First-principles data

## Ge5Si9 (space group R3m)
PET-OMAD-S (machine-learned potential) results
formation energy: 0.01 eV atom⁻¹

## HfPdSe4 (space group P2/m), (100) plane strained biaxially by +3%
rev-vdW-DF2 results
cell volume per atom: 23.2 Å3/atom

## AuCuSnBi (space group P2/m)
MACE-MPA-0 (machine-learned potential) results
remark: without LO-TO splitting
highest Γ-point phonon frequency: 173 cm⁻¹

## MgCd2CoO4 (space group Cm), uniaxially strained by -4.5% along [001], zero transverse strain
HSEsol results
net magnetic moment μ: 0.00 Bohr magnetons per atom